Formula  System  Method  Remark  Result
low quartz (silicon(IV) oxide)  Cu interstitial, charge +2, spin 1/2, about C1 symmetry, nucleus: Cu with 4 O at 1.89 to 2.26 Å, part of the defect and with the most spin  DD-PBE0 on HSE06 geometries  not checked against measurements  quadrupole coupling eQVzz/h of ⁶³Cu -93.3 MHz
zinc-blende Si0.5Ge0.5  Cu-on-Si substitution, an ordered alloy, charge -2, spin 1/2, about Cs symmetry, nucleus: Cu with 4 Ge at 2.32 to 2.36 Å, part of the defect, 2.36 Å from the atom with the most spin  HSE06  not checked against measurements  quadrupole coupling eQVzz/h of ⁶³Cu -44.1 MHz; field-gradient asymmetry η 0.38